First-principles data

With r2SCAN ΔSCF on r2SCAN+rVV10 geometries, we obtain for a surface Hf atom (bonded to 4 O and 2 F, and to F of the adsorbate; 1.1 Å below the adsorbate-free surface's top heavy atom) beside intact adsorbed CHF3 on HfO2(001) (monoclinic, fluorinated, bridging F: 7.6 nm⁻²) (adsorbed at a surface density of 0.95 × 10¹⁴ per cm²) (remark: its lab check passed, but had no case like this; one of several forms of this termination; the surface is metastable, as it has a lower form; less sure for a transition metal in a compound) a core-level Hf 4f7/2 binding-energy shift (relative to the substrate's own line) of 0.23 eV, an initial-state part of the Hf 4f7/2 shift (relative to the substrate's own line) of -0.10 eV and a final-state (screening) part of the Hf 4f7/2 shift (relative to the substrate's own line) of 0.33 eV.